First-principles data

Crystal & Space group & Functional & Harmonic average of the effective mass of holes over crystal directions [m_e] \\
\hline
GaScAl2B2N6 & Cm & PBEsol & 1.298 \\